r2SCAN with semicore states predicts that a Ga atom (bonded to 5 O at 1.86 to 2.06 Å) (the 2nd highest in coupling of 3 such) in amorphous InGaZnO_x (In/Ga/Zn molar ratio 2/2/1) (pristine, quenched model 5) (remark: such values missed their lab check; a learned potential made the glass) has a gallium-71 quadrupolar coupling C_Q of -13.7 MHz.